{"formula": "Rb2KNaBr4", "sg": "P2/m", "xc": "r2SCAN+rVV10", "energy above hull (E_hull) [meV/atom]": 26, "cohesive energy of the solid [eV per atom]": 3.12, "D_calc [g/cm3]": 3.27}
{"formula": "Mg₂PdAl", "sg": "P6₃/mmc, No. 194", "xc": "r²SCAN", "λ at the reflectance dip [nm]": 440, "reflectance at the dip [%]": 47}
{"formula": "CaYAg₃", "sg": "Cmcm, No. 63", "xc": "r²SCAN", "Im ε_inter at ħω = 3 eV": 4.2, "Im ε_inter at ħω = 5 eV": 4.5}
{"formula": "Sr₂Rh₄GeAs₃", "sg": "P4̄m2, No. 115", "xc": "r²SCAN", "mean Sr Bader volume [Å^3]": 17.1, "mean Rh Bader volume [Å^3]": 19.6, "mean Ge Bader volume [Å^3]": 16.4, "mean As Bader volume [Å^3]": 19.1}
{"formula": "PdAuS₂", "sg": "R3̄m, No. 166", "xc": "r²SCAN", "V_zz at the S nucleus [×10²¹ V/m²]": 1.35, "(V_xx − V_yy)/V_zz at the S site": 0.00, "magnitude of e²qQ/h at the S site [MHz]": 2.27, "highest NQR transition frequency for S [MHz]": 1.13}
{"formula": "weberite-type Na₂Te₂O₇", "xc": "HSE06", "calculated direct gap E_g^dir [eV]": 2.70, "calculated band gap in the presence of spin-orbit coupling [eV]": 2.70, "calculated smallest same-k valence-to-conduction gap with SOC [eV]": 2.71}
{"formula": "Lu₅Pd₂Sb", "sg": "I4/mcm, No. 140", "xc": "r²SCAN", "total DOS at the Fermi energy calculated with SOC [per eV per atom]": 0.44}
{"formula": "Ca2TaWO6", "sg": "R3", "xc": "r2SCAN+U", "cell volume per atom [Å^3/atom]": 12.5}
{"formula": "YRu₂IrC", "sg": "P4/mmm, No. 123", "xc": "r²SCAN", "average interband ε₂ between 800 and 2500 nm": 19}
{"formula": "SrGa₃Al₄", "sg": "P4/mmm, No. 123", "xc": "r²SCAN", "V_zz at the Sr nucleus [×10²¹ V/m²]": 1.28, "(V_xx − V_yy)/V_zz at the Sr site": 0.00, "magnitude of e²qQ/h at the Sr site [MHz]": 9.46, "highest NQR transition frequency for Sr [MHz]": 1.58, "V_zz at the Al nucleus [×10²¹ V/m²]": -1.46, "(V_xx − V_yy)/V_zz at the Al site": 0.36}
{"formula": "Ni3SiP", "sg": "Pmc21", "xc": "r²SCAN", "mean Bader effective charge Q_B of Ni [e]": -0.13, "mean Bader effective charge Q_B of Si [e]": 0.55, "mean Bader effective charge Q_B of P [e]": -0.16}
{"formula": "Tl₂Ag₂US₄", "sg": "C2/m, No. 12", "xc": "r²SCAN", "m_h* along b [m_0]": 1.2, "effective mass of holes at 13° to the ab-plane normal [m_0]": 14, "m* of holes at 13° from the a-axis [m_0]": 32}
{"formula": "Li3AlAs2", "sg": "Ibam", "xc": "r²SCAN", "energy separation ΔE to the next valence band [eV]": 0.11}
{"formula": "Pd₄Ag₃Bi₂", "sg": "P3̄m1, No. 164", "xc": "r²SCAN", "E_f [eV per atom]": -0.14}
{"formula": "NiAlCrO₄", "sg": "P4₁22, No. 91", "xc": "HSE06", "maximum absolute site-projected moment within Cr spheres [μ_B]": 2.45, "maximum absolute site-projected moment within Ni spheres [μ_B]": 1.70}
{"formula": "ZnCoP₂O₇", "sg": "C2, No. 5", "xc": "r2SCAN+U shifted to the HSE06 gap", "RI (long-wavelength limit)": 1.72, "high-frequency dielectric constant ε_∞": 2.95, "refractive index n (λ = 589 nm)": 1.73, "long-wavelength refractive-index anisotropy": 0.020, "optical birefringence at 589 nm": 0.022, "Abbe number": 65}
{"formula": "Nb₁₀Si₆B", "sg": "P3̄1m, No. 162", "xc": "r²SCAN", "E_f [eV per atom]": -0.75}
{"formula": "K₄CoP₂S₈", "sg": "P1̄, No. 2", "xc": "r2SCAN+rVV10", "electron effective mass at 9° from [101̄] [m_0]": 5.0, "electron effective mass at 22° from [11̄1] [m_0]": 9.8, "electron effective mass at 25° from [111] [m_0]": 25}
{"formula": "La3Ga2Al3", "sg": "Cmcm", "xc": "r²SCAN", "Im ε_inter at ħω = 3 eV": 12, "Im ε_inter at ħω = 5 eV": 9.0}
{"formula": "Ca₂MgPt₃Ge₄", "sg": "P4̄m2, No. 115", "xc": "r²SCAN", "modulus of elasticity in shear [GPa]": 29.3, "Young's modulus [GPa]": 80.1, "Poisson ratio": 0.37, "D_calc [g/cm3]": 8.46, "modulus of hydrostatic compression [GPa]": 99.7, "Ranganathan–Ostoja-Starzewski anisotropy index": 0.40}
{"formula": "TiTa₅Nb₄", "sg": "C2/m, No. 12", "xc": "r²SCAN", "modulus of elasticity in shear [GPa]": 47.4, "Young's modulus [GPa]": 131, "Poisson ratio": 0.38, "D_calc [g/cm3]": 12.3, "modulus of hydrostatic compression [GPa]": 182, "Ranganathan–Ostoja-Starzewski anisotropy index": 0.04}
{"formula": "K₃LaSi₂O₇", "sg": "P6₃/mmc, No. 194", "xc": "HSE06", "calculated electronic band gap [eV]": 5.05}
{"formula": "AgCuZnSiTe₄", "sg": "I4̄, No. 82", "xc": "HSE06", "calculated direct gap E_g^dir [eV]": 0.99, "calculated band gap in the presence of spin-orbit coupling [eV]": 0.75, "calculated smallest same-k valence-to-conduction gap with SOC [eV]": 0.75}
{"formula": "Ti2MnNiPt2Ga2", "sg": "P-4m2", "xc": "r²SCAN", "absolute local spin moment on Mn including SOC [μ_B]": 3.41, "absolute local spin moment on Ni including SOC [μ_B]": 0.42, "total spin moment (SOC included) [μB per formula unit]": 0.58}